the LaAgAl2 (131) surface in Cmcm, No. 63 was studied in r²SCAN, where its work function equals 3.7 eV.
the ThFe2SiC (112) surface in Cmcm, No. 63 (spin-unpolarized) was studied in PBEsol, where its work function equals 3.8 eV.